DFT results

compound & space group & system & theory & remark & result \\
\hline
Li2Ga2SiS6 & Cc & on the lattice of Li2In2SiS6 & DFT (PBEsol) & - & B0 24 GPa \\
BeCu2GeS4 & I-4, No. 82 & - & SOGGA & - & average electron effective mass 0.38 mₑ \\
Sb2AsTe & R-3m, No. 166 & - & r2SCAN meta-GGA & - & density of states within about 0.4 eV of the Fermi energy 0.553 states/eV per atom \\
B2 IrAl & Pm-3m & +3% uniaxial strain along [110] & SCAN & doubtful & density of states within about 0.2 eV of the Fermi energy 0.346 states/eV per atom \\
VReSe4 & Cm & at 6 GPa & DFT-LDA & - & density of states within about 0.2 eV of the Fermi energy 0.396 states/eV per atom \\
HfZrTiO6 & I4mm, No. 107 & - & MACE-MPA-0 (machine-learned potential) & - & formation enthalpy -3.32 eV per atom \\
BaCaBiBr & R-3m & - & r2SCAN meta-GGA & doubtful & hole effective mass mh* harmonically averaged over directions 1.524 mₑ \\
LiSb3O4Br2 & Amm2 & on the lattice of LiSb3O4Cl2 & HSE06 hybrid DFT & - & calculated minimum direct band gap 3.506 eV; polycrystalline shear modulus in the Voigt-Reuss-Hill approximation 35.24 GPa; Young's modulus (Voigt–Reuss–Hill average) 90.61 GPa; ν_VRH 0.285; longitudinal sound speed in the polycrystalline material 4.427 km/s; shear sound speed (polycrystalline) 2.426 km/s \\
RuNiCo4 & C2/m, No. 12 & - & r2SCAN meta-GGA & - & magnetic moment per atom 1.60 μB/atom \\
ZrTaMo4 & Cmmm & - & EAM (force field) & - & cell volume per atom 16.8 Å³/atom \\
C4H3Cl2NS & P21/c, No. 14 & at 6 GPa & r²SCAN+D3(BJ) & without LO-TO splitting & highest Γ-point phonon frequency 3299 cm⁻¹ \\
HfTi3CN2 & P1 & -2.4% uniaxial strain along [100] & r2SCAN meta-GGA & - & cell volume per atom 11.5 Å³/atom \\
CoPtAl6 & R3m, No. 160 & - & EAM (force field) & doubtful: it relaxed to a cell whose proportions differ from the given one's by over 8% & cell volume per atom 15.6 Å³/atom \\
Sc2Ru4GaZn & P4/mmm, No. 123 & - & r2SCAN meta-GGA & - & formation enthalpy -0.32 eV per atom \\
YIr2In & P63/mmc, No. 194 & - & HSE06 hybrid DFT & - & calculated bandgap energy 0.00 eV \\
RbAgC2 & P42/mmc, No. 131 & on the lattice of CsAgC2 & DD-PBE0 & - & calculated bandgap energy 4.90 eV \\
Ga3B2SbN3As3 & P31m, No. 157 & at 4.5 GPa & r2SCAN meta-GGA & - & calculated bandgap energy 0.00 eV \\
NiNbGe2 & P4/nmm, No. 129 & spins alternating (100) planes & DFT (PBEsol) & - & cell volume per atom 14.6 Å³/atom \\
Cu2HgGeTe4 & Aem2, No. 39 & - & r2SCAN meta-GGA & - & cell volume per atom 29.0 Å³/atom \\
Pb3Si3N8 & P-6, No. 174 & - & GAM & - & lowest optical phonon frequency at Γ (imaginary shown as negative) -136.8 cm⁻¹ \\
LiScSe2 & P3m1, No. 156 & - & r2SCAN meta-GGA & - & formation enthalpy -1.81 eV per atom \\
Si2H6Zn & P21/c, No. 14 & - & HSE06+D3 & doubtful & hole effective mass mh* harmonically averaged over directions 1.497 mₑ \\
Bi2Ge2S7 & C2/m, No. 12 & - & MN15 & - & calculated minimum direct band gap 3.101 eV; 50th-percentile optical transition energy 6.334 eV \\
GaAlBSb3 & Cc & P1 order with 71% unlike pairs & r²SCAN+D3(BJ)-ATM+SOC & doubtful: it includes the strain energy of another functional's geometry & relative energy E_rel (reference: Cm ordering) -18.12 meV/atom \\